formula & space group & system & method & remark & result \\
\hline
ordered Hf0.5Zr0.5O2 & #7 & platinum dopant on a hafnium site (Pt_Hf), μ_tot(q = -2) = 0 μB, μ_tot(q = -3) = 1 μB, q = -3 in a metastable atomic configuration & HSE06 & one charge is never the lowest (negative U); such values missed their lab check & relaxation energy in charge state -2, from the equilibrium geometry of charge state -3 1.50 eV; Huang–Rhys factor for lattice relaxation after the charge-state change -3 → -2, evaluated in charge state -2 30; accepting-mode phonon energy ħΩ for charge state -2, along the -2/-3 configuration coordinate 46 meV; relaxation energy in charge state -3, from the equilibrium geometry of charge state -2 1.29 eV; Huang–Rhys factor for lattice relaxation after the charge-state change -2 → -3, evaluated in charge state -3 30; accepting-mode phonon energy ħΩ for charge state -3, along the -2/-3 configuration coordinate 38 meV \\
gaseous SO2Br⁺ & - & singlet, rearranged, cation of: bromodioxosulfur & ωB97X-D3(BJ) & - & zero-point energy 0.244 eV \\
bare ruthenium(0001) & - & benzaldehyde adsorbed, cell footprint 1.01 nm², gas pressure set to 10 Pa & transition-state theory on optB88-vdW//r²SCAN+rVV10 & not checked against measurements & common logarithm of the fraction of sites occupied by the intact molecule at equilibrium at 250 °C, disregarding reactions 0.0 \\
m-phase ZrO2 (P21/c) with a silicon content of 6.25% of all cations & - & epitaxial constraint: polar phase (001), biaxial strain +2%, orientation of lowest energy for this phase, 1 SQS, Zr30Si2O64 & r²SCAN+rVV10 & - & mean Z* of Si 4.07 e; mean Z* of Zr 5.26 e; mean Z* of O -2.59 e \\